{"formula": "Zr3Nb2MoN6", "sg": "P-6m2", "case": "neutral Mo vacancy, 48-atom cell", "xc": "GGA-PBEsol", "electronic DOS in a window of about ±0.4 eV centered on the Fermi energy [states/eV per atom]": 0.408}
{"formula": "Ti₄AuIn₃", "sg": "No. 123", "xc": "PET-OMAD-S (machine-learned potential)", "elastic tensor component C44 [GPa]": 82.43, "ν_VRH": 0.292, "isotropic aggregate VP [km/s]": 4.508, "aggregate shear-wave velocity VS [km/s]": 2.443, "Debye temperature from elastic constants [K]": 310.4}
{"formula": "MnCoTe₂", "sg": "No. 115", "case": "sheet, layer count 1", "xc": "HSE", "remark": "doubtful", "work function Φ [eV]": 4.95}
{"formula": "Mg₂SeTe", "sg": "No. 8", "case": "substitutional Cu impurity at the Mg site (site 4 of 4), site fraction 1/16", "xc": "HSE", "calculated largest Eg near the Fermi energy [eV]": 2.108, "calculated energy gap between occupied and unoccupied states [eV]": 0.781, "net spin magnetisation per cell [μ_B]": 1, "maximum local spin moment [μ_B]": 0.415}
{"formula": "TiSi2C3", "sg": "Imm2", "case": "Al substituting for Si, 1 in 10", "xc": "r²SCAN", "lattice parameter a [Å]": 3.147, "b-axis length [Å]": 9.607, "lattice parameter c [Å]": 4.513, "average nearest-neighbor distance at the 4-coordinate dopant site [Å]": 2.015, "relative change in volume per atom [%]": 1.089}
{"formula": "Ta₄WSe₁₀", "case": "substitutional Bi impurity at the Ta site (site 4 of 4) in a sheet, site fraction 1/8", "xc": "r2SCAN+SOC", "work function Φ [eV]": 5.46}
{"formula": "Ta₂WTe₄S₂", "sg": "No. 8", "xc": "SG4", "remark": "doubtful: it includes the strain energy of another functional's geometry", "formation enthalpy [eV atom⁻¹]": -0.47}
{"formula": "ZrAu₂", "sg": "No. 139", "case": "(100) surface plane, 8.9 Å thick film", "xc": "HSE", "electronic DOS in a window of about ±0.2 eV centered on the Fermi energy [states/eV per atom]": 0.401}
{"formula": "BaAu₂GeS₂Se₂", "sg": "No. 18", "xc": "r²SCAN", "volume per atom [Å^3/atom]": 26.9}
{"formula": "Sc₂Pt₄AlGe", "sg": "No. 38", "case": "neutral Al antisite on the Pt site (next to 2 Al, 1 Ge, 4 Pt and 4 Sc), 24-atom simulation cell", "xc": "HSE", "electronic DOS in a window of about ±0.4 eV centered on the Fermi energy [states/eV per atom]": 0.242}
{"formula": "In₃Ga₂P₄Sb", "sg": "No. 8", "case": "(010) surface plane, 4.1 Å thick film", "xc": "HISS", "remark": "doubtful: it includes the strain energy of another functional's geometry", "surface energy [J/m²]": 0.57}
{"formula": "K₂Na₂OBr₂", "sg": "No. 139", "xc": "GGA-PBEsol", "volume per atom [Å^3/atom]": 27.7}